DFT results

| Formula | Space group | Method | Remark | Mean Fermi velocity [10⁵ m/s] |
|---|---|---|---|---|
| GaAu$_{2}$Zr | Fm$\bar{3}$m | MS-PBEl | doubtful | 7.789 |